DFT results

| Compound | Symmetry | Case | Method | Remark | Result |
|---|---|---|---|---|---|
| Nb3S4 | P-3m1 | Nb-site Sb (Sb_Nb) (site 1 of 2), on 1 of 12 sublattice sites | rVV10 | - | density of states within about 0.4 eV of the Fermi energy 0.407 states/eV per atom |
| (010) SrHOBr surface | C2/m | film thickness 10.6 Å | PBEsol | - | electron affinity 1.77 eV |
| Cs4RbKSb2 | P-6m2 | neutral Sb vacancy defect (Vac_Sb) (next to 8 Cs and 3 Rb), 32-atom host supercell | B3PW91 | doubtful | theoretical maximum gap around the Fermi energy 0.758 eV; theoretical energy gap between occupied and unoccupied states 0.758 eV; total magnetization of the cell 1 μ_B |
| K2NiF4-type Ba2SnO4 | - | Sn-site Pd (Pd_Sn), on 1 of 5 sublattice sites | PBEsol | doubtful: two programs disagree under PBEsol | substitutional energy 3.93 eV |
| LaInPo2 | Amm2 | neutral Cu interstitial, 24-atom cell, from the pure elements | r²SCAN | - | E_form 1.22 eV |
| SrAg3Ga9 | P-1 | neutral Ga vacancy defect (Vac_Ga) (10-fold site), 26-atom host supercell | HSE12s | - | density of states within about 0.4 eV of the Fermi energy 0.279 states/eV per atom |
| (010) MnNi5 surface | Cmmm | film thickness 15.7 Å | LDA | - | magnetization M 0.86 Bohr magnetons per atom |
| RhPdNiAl | F-43m | Cu substituting for Ni, 1 in 8 | r²SCAN | - | density of states within about 0.4 eV of the Fermi energy 0.637 states/eV per atom; spin polarisation near the Fermi level -61.16 %; total magnetization of the cell 7.397 μ_B; highest spin magnetic moment among all atomic sites 0.923 μ_B |
| Mg2Cd3S3Se2 | Imm2 | (100) surface, 6.2 Å film | HSE06 | - | theoretical minimum direct band gap 2.645 eV |
| (001) AgAl surface | P21/m | film thickness 13.3 Å | HSE06 | doubtful: it includes the strain energy of another functional's geometry | surface energy per unit area 0.93 J m-2 |
| BaPtGa3 | I4mm | neutral Pt vacancy, 25-atom cell | r²SCAN | - | mean outward displacement of first-shell atoms from the defect site 0.216 angstrom; displacement d_max of the most displaced host atom 0.417 angstrom |
| GeTiTe3 | R-3 | free-standing 2D crystal, 1L | rMS-RPBEl | doubtful | spin polarisation near the Fermi level 65.62 % |
| ScWN3 | P21/m | (001) surface, 15.0 Å film | r²SCAN | - | IP 5.56 eV |
| VHfTaC3 | P3m1 | - | r²SCAN | - | cell parameter a 3.143 angstrom; lattice constant c 15.18 angstrom |
| MnCo6P4 | P-6m2 | - | r²SCAN+rVV10 | - | density of states within about 0.4 eV of the Fermi energy 0.488 states/eV per atom; spin polarisation near the Fermi level -27.48 %; highest spin magnetic moment among all atomic sites 3.969 μ_B |
| Y2MnGa3 | P63/mmc | - | r²SCAN | - | volume 19.4 A^3/atom |